trigonal Zr3Ta2AlC2 [P3m1] by DFT-LDA → calculated electronic band gap 0.00 eV
L10 MnPd, -2.25% uniaxial strain parallel to [110] by HSE12s → calculated electronic band gap 0.00 eV
cubic InB3N4 [P-43m], under an applied pressure of 3 GPa by HSE06 hybrid DFT → calculated electronic band gap 4.66 eV
tetragonal Cs2ZnF5 [P4/mmm], biaxially strained by -2% in the (001) plane by DFT-LDA → calculated electronic band gap 0.00 eV
rhombohedral CsNa2As [R3m] by HSE06 hybrid DFT → calculated electronic band gap 0.46 eV
TaCuNi [P63/mmc] by HISS → calculated electronic band gap 0.00 eV
monoclinic ordered Ta0.5Nb0.5W0.5Mo1.5 [Pm], with the lattice vectors of TaNbWRu3 by r2SCAN meta-GGA → calculated electronic band gap 0.00 eV
cubic Ca2AgSn [Fm-3m] by r2SCAN+SOC → calculated electronic band gap 0.00 eV
trigonal Hf2P2Se [P-3m1] by HSE06 hybrid DFT → calculated electronic band gap 0.60 eV
monoclinic CaGe3S4 [Pm], +2.4% biaxial strain parallel to (010), zero out-of-plane strain by GW (G0W0 from r2SCAN) → calculated electronic band gap 1.23 eV
trigonal InGaAlAs3 [P3m1], +1.5% uniaxial strain parallel to [0001] by SCAN0 → calculated electronic band gap 1.72 eV
alpha-GeTe [R3m], -0.5% uniaxial strain along [1-100] by HLE17 → calculated electronic band gap 0.89 eV [measured: unstrained GeTe (R3m): optical gap 0.5 eV]
hexagonal TaRuAl [P-62m] by WC → calculated electronic band gap 0.00 eV
cubic Y3ScO [Pm-3m] by OFR2 → calculated electronic band gap 0.00 eV
Cu2SnSiO6 [Pmm2], +2.25% shear strain between [100] and [010] by PBEsol+U (remark: not the ground state; doubtful: it relaxed to a cell whose proportions differ from the given one's by over 8%) → calculated electronic band gap 1.30 eV
rhombohedral Rh2PtNiAl4 [R-3m] by OFR2 → calculated electronic band gap 0.00 eV
CrCuTe4 [P2/m], +1.5% biaxial strain in the (100) plane by DFT (PBEsol) → calculated electronic band gap 0.00 eV
Cs2TlVSe4 [I-42m], at 0.5 GPa by DD-r2SCANH → calculated electronic band gap 2.96 eV
tetragonal CaAgCu [P4/nmm], with the lattice vectors of CaMgCu by r2SCAN meta-GGA → calculated electronic band gap 0.00 eV
tetragonal Ca2OTe [P4/nmm] by SCAN → calculated electronic band gap 2.28 eV
rhombohedral Ti2CoAl3 [R-3m], with the lattice vectors of Ti2AgAl3 by HSE06 hybrid DFT → calculated electronic band gap 0.00 eV
orthorhombic Zr3NiO [Cmcm], biaxially strained by +2% in the (001) plane by PBEsol+DMFT → calculated electronic band gap 0.00 eV
trigonal Pt2ZrS4Te2 [P3m1], with the lattice vectors of Hf2ZrS4Te2 by r2SCAN+rVV10 → calculated electronic band gap 0.00 eV
trigonal Hf2TaSe3Te3 [P3m1], biaxially strained by -1.5% in the (0001) plane by HSE06+D3(BJ) → calculated electronic band gap 0.00 eV